potassium rubidium vanadium fluoride KRbVF6 (space group F-43m) by PBE+U => electronic DOS in a window of about ±0.2 eV centered on the Fermi energy 0.844 states/eV per atom, spin polarisation near the Fermi level 100 %, highest spin magnetic moment among all atomic sites 1.111 Bohr magnetons
RuNi (space group R-3m) by PBE => electronic DOS in a window of about ±0.2 eV centered on the Fermi energy 1.394 states/eV per atom, Fermi velocity averaged over the Fermi surface 3.557 10⁵ m/s
strontium titanium niobium oxide Sr2TiNbO6 (space group P4/mmm), under biaxial strain of +1% in the (001) plane by WC => electronic DOS in a window of about ±0.2 eV centered on the Fermi energy 0.194 states/eV per atom
FeCo2NiB4 (space group Pm) by PBEsol (remark: doubtful: the average over energy may be far from the value at the Fermi level itself, and can even change the other way) => electronic DOS in a window of about ±0.2 eV centered on the Fermi energy 0.219 states/eV per atom
VIr3 (space group Pm-3m) by LDA => electronic DOS in a window of about ±0.2 eV centered on the Fermi energy 0.568 states/eV per atom, Fermi velocity averaged over the Fermi surface 4.721 10⁵ m/s
PtAg (space group Pm-3m) by TPSS (remark: doubtful) => electronic DOS in a window of about ±0.2 eV centered on the Fermi energy 0.857 states/eV per atom
tungsten titanium silicide W3Ti2Si4 (space group C2/m) by TPSS => electronic DOS in a window of about ±0.2 eV centered on the Fermi energy 0.538 states/eV per atom
rhenium chloride ReCl6 (space group R-3), under 4 GPa pressure by r2SCAN => electronic DOS in a window of about ±0.2 eV centered on the Fermi energy 0.415 states/eV per atom, spin polarisation near the Fermi level 99.32 %, highest spin magnetic moment among all atomic sites 0.940 Bohr magnetons